Co2BaP2 [I4/mmm, tetragonal], non-spin-polarized by r2SCAN → enthalpy of formation -0.84 eV atom⁻¹
MgLiOF [Pnma, orthorhombic] by HSE06 → computed E_gap 5.87 eV
AlScO3 perovskite, interstitial Cl (Cl_i) by r²SCAN+rVV10, against HSE06's band edges → depth of the donor charge transition level from the CBM 3.63 eV, acceptor charge transition level referenced to the VBM 3.34 eV, deepest defect transition level, from the nearer of the VBM and CBM 3.24 eV
scheelite-type ZnSrF4 by HSE06 → computed smallest direct gap 7.61 eV
Ga2Co5La2(01-18) slab [R-3m, rhombohedral] by r2SCAN → specific surface energy 1.27 J/m2
PdNiLaBa [Pmmn, orthorhombic] by r²SCAN+rVV10 → ρ_calc 6.89 g/cm^3, cohesive energy 4.32 eV atom⁻¹, density of states at the Fermi energy 0.748 per eV per atom
Hf4Bi4Ba3K5O24 [P-42m, tetragonal], neutral missing O atom (v_O), oxygen-rich environment by r2SCAN → formation energy E_f 0.11 eV
Ag [Cm, monoclinic] by r²SCAN+rVV10 → enthalpy of formation 0.04 eV atom⁻¹
Sr2Si5N8 [Pmn2_1, orthorhombic] by HSE06 → computed smallest direct gap 4.51 eV, computed band-gap energy (incl. SOC) 4.46 eV [expt.: optical gap = 4.4 eV (approximate, reflection spectrum)]
V14N15 [P-6m2] by r2SCAN → cell volume per atom 8.5 Å3/atom
TiBa3O5 [I4/mcm, tetragonal] by PBEsol → ρ_calc 5.82 g/cm^3, energy relative to competing phases -6 meV atom⁻¹
BiCs3O [Cm, monoclinic] by r²SCAN+rVV10 → enthalpy of formation -0.98 eV atom⁻¹
Cd6Cu12Si5As2Te11S12 [P1, triclinic] by r²SCANh (remark: with spin-orbit coupling) → energy relative to competing phases 91 meV atom⁻¹
GaSc2N [P6_3/mmc, hexagonal] by r2SCAN → cell volume per atom 15.7 Å3/atom
Ag2Y5Sb2 [Cmce, orthorhombic], neutral missing Sb atom (v_Sb) by r²SCAN+rVV10 → total magnetic moment difference (cell with one vacancy minus perfect cell) -1.11 μB
Mo2SiC(10-12) slab [P6_3/mmc, hexagonal] by r2SCAN → electron work function 4.04 eV